{"formula": "Cu2AgCd", "sg": "P4/mmm, #123", "xc": "PBEsol", "formation energy per atom [eV per atom]": 0.06}